Calculated properties

rhombohedral Ge₃Sc₂Se₃Te₃ (R3m) / r²SCAN+rVV10 / energy of formation: -0.75 eV per atom
trigonal InAl₆BN₈ (P3m1) / DFT (LDA) (remark: doubtful: it includes the strain energy of another functional's geometry) / energy of formation: -1.36 eV per atom
rhombohedral Nb₂W₅ (R3̄m), -1% biaxial strain in the (11-20) plane / MACE-MPA-0 (machine-learned potential) / volume: 16.4 Å³ per atom
orthorhombic BaCu₃O₄ (Cmmm), -1.5% uniaxial strain along [100] / DFT-PBEsol / density of states within about 0.2 eV of the Fermi level: 0.336 states/eV per atom / spin polarisation near the Fermi level: 2.65 % / uniaxial stress, positive in tension: -3.033 GPa